Formula, Symmetry, System, Theory, Calculated band gap [eV]
SiBr4, #217, pressure: 2 GPa, r2SCAN, 4.27
SrCaTe4, #125, -, HSEsol, 0.74
YAl2Hf3C5N, #1, with the lattice vectors of YSc2Hf3C5N, PBEsol, 0.00
Ni3GeTe2, P63/mmc, -, rev-vdW-DF2, 0.00